* C1 Ge1 Si1 Sn1 (P3m1), As substituting for Sn (As_Sn), site fraction 1/9: SevenNet-l3i5 (machine-learned potential) ΔE_sub 0.49 eV
* Al1 Pt6 Zn1 (P4/mmm), Ge substituting for Al (Ge_Al), site fraction 1/4: PET-MAD-S 1.6 (machine-learned potential) ΔE_sub 1.90 eV